DFT results

r²SCAN run on orthorhombic Sc2ZrCo (space group Cmcm, No. 63) finished: small-sphere absorption in water over the 400–700 nm range = 15 μm²/μm³, small-sphere absorption in water over the 700–1350 nm range = 5.2 μm²/μm³